Computed values

monoclinic InGaZnO4 (IGZO) (space group P2/m, No. 10), nearest-neighbor V_In–Ga_Zn pair, ordered-cation cell, In site, coordination number 6 (O), d_avg = 2.19 Å, M = 2 μB (q = +2), M = 1 μB (q = +1); DD-r²SCAN (remark: the same atoms are lower as another defect); mass-weighted lattice relaxation ΔQ between the +2 and +1 charge states: 3.01 amu^½ Å; largest atomic displacement between the +2 and +1 charge states: 0.20 angstrom
tetragonal strontium titanate (space group I4/mcm, No. 140), Os_Ti defect, overall spin moment 2 μB when the defect charge is +2, 3 μB when it is +1; HISS (remark: depends on the cell's size; may include a distortion of the host itself); mass-weighted lattice relaxation ΔQ between the +2 and +1 charge states: 1.48 amu^½ Å; largest atomic displacement between the +2 and +1 charge states: 0.08 angstrom
4H-silicon carbide (space group P6_3mc, No. 186), complex of a C vacancy and a substitutional vanadium impurity at the Si site, hexagonal-site C plus hexagonal-site Si, spin moment 1 μB at q = 0, 0 μB at q = -1; DD-r²SCAN (remark: the spin is unsure); mass-weighted lattice relaxation ΔQ between the 0 and -1 charge states: 1.63 amu^½ Å; largest atomic displacement between the 0 and -1 charge states: 0.13 angstrom
cubic C (carbon) (space group Fd-3m, No. 227), Au_C defect, overall spin moment 3 μB when the defect charge is 0, 2 μB when it is -1; DD-r²SCAN; mass-weighted lattice relaxation ΔQ between the 0 and -1 charge states: 1.37 amu^½ Å; largest atomic displacement between the 0 and -1 charge states: 0.09 angstrom
monoclinic HfO2 (space group P21/c), Ta on Hf's site next to interstitial H, net spin 0 μB at charge +2 and 1 μB at charge +1, in a metastable form at charge +1; HISS (remark: one charge is never the lowest (negative U); the pair isn't bound at some charges); mass-weighted lattice relaxation ΔQ between the +2 and +1 charge states: 1.30 amu^½ Å; largest atomic displacement between the +2 and +1 charge states: 0.12 angstrom
ZnTe (space group F-43m), Cl on Te's site, net spin 1 μB at charge 0 and 0 μB at charge -1; HISS (remark: one charge is never the lowest (negative U)); mass-weighted lattice relaxation ΔQ between the 0 and -1 charge states: 16.52 amu^½ Å; largest atomic displacement between the 0 and -1 charge states: 1.36 angstrom
corundum (alumina), Re_Al defect, overall spin moment 2 μB when the defect charge is 0, 1 μB when it is -1; HSE06 hybrid DFT; mass-weighted lattice relaxation ΔQ between the 0 and -1 charge states: 1.31 amu^½ Å; largest atomic displacement between the 0 and -1 charge states: 0.10 angstrom
β-silicon nitride, nearest-neighbor P_Si–P_Si pair, overall spin moment 0 μB when the defect charge is +2, 1 μB when it is +1; HISS (remark: one charge is never the lowest (negative U); the pair isn't bound at some charges); mass-weighted lattice relaxation ΔQ between the +2 and +1 charge states: 2.46 amu^½ Å; largest atomic displacement between the +2 and +1 charge states: 0.34 angstrom
monoclinic zirconia (space group P2_1/c, No. 14), Ni_Zr defect, total magnetic moment 2 μB for q = +2 and 1 μB for q = +1, metastable configuration at q = +1; HISS (remark: the same atoms are lower as another defect); mass-weighted lattice relaxation ΔQ between the +2 and +1 charge states: 2.58 amu^½ Å; largest atomic displacement between the +2 and +1 charge states: 0.14 angstrom
GaP (gallium phosphide), Ni_Ga defect, overall spin moment 3 μB when the defect charge is 0, 2 μB when it is -1; HSE06 hybrid DFT; mass-weighted lattice relaxation ΔQ between the 0 and -1 charge states: 1.84 amu^½ Å; largest atomic displacement between the 0 and -1 charge states: 0.15 angstrom
HfZrO4 (HZO) (space group Pc, No. 7), nearest-neighbor H_i–F_O pair, at an O site coordinated by 1 Hf and 2 Zr (mean distance 2.11 Å), magnetic moment 0 μB in charge state +2 and 1 μB in charge state +1; HSE06 hybrid DFT (remark: one charge is never the lowest (negative U); the pair isn't bound at some charges); mass-weighted lattice relaxation ΔQ between the +2 and +1 charge states: 2.07 amu^½ Å; largest atomic displacement between the +2 and +1 charge states: 0.20 angstrom
near-interfacial O_i defect in an a-Al2O3/a-InGa3Zn2O8 stack, d = 5.4 Å from interface 1 into a-Al2O3, first shell: 1 Al / 1 O (charge 0), 3 Al (charge -2); HSE06 hybrid DFT (remark: one site in one model; this method missed its lab check; includes rebonding); 1D configuration coordinate offset ΔQ, charge states 0/-2: 12.2 amu^½ Å
GaN (gallium nitride), nearest-neighbor Cd_Ga–Cd_Ga pair, overall spin moment 1 μB when the defect charge is -1, 0 μB when it is -2; r2SCAN meta-GGA (remark: the pair isn't bound at some charges); mass-weighted lattice relaxation ΔQ between the -1 and -2 charge states: 1.07 amu^½ Å; largest atomic displacement between the -1 and -2 charge states: 0.05 angstrom
Si (silicon), nearest-neighbor Te_Si–Sb_Si pair, overall spin moment 0 μB when the defect charge is +3, 1 μB when it is +2; HISS (remark: the pair isn't bound at some charges); mass-weighted lattice relaxation ΔQ between the +3 and +2 charge states: 2.91 amu^½ Å; largest atomic displacement between the +3 and +2 charge states: 0.25 angstrom
AlAs (aluminum arsenide), V_Al defect, overall spin moment 2 μB when the defect charge is -1, 1 μB when it is -2; HSE06 hybrid DFT (remark: the spin is unsure); mass-weighted lattice relaxation ΔQ between the -1 and -2 charge states: 3.50 amu^½ Å; largest atomic displacement between the -1 and -2 charge states: 0.31 angstrom
cubic indium oxide, N_O defect, overall spin moment 0 μB when the defect charge is +1, 1 μB when it is 0; HISS (remark: one charge is never the lowest (negative U)); mass-weighted lattice relaxation ΔQ between the +1 and 0 charge states: 5.86 amu^½ Å; largest atomic displacement between the +1 and 0 charge states: 0.82 angstrom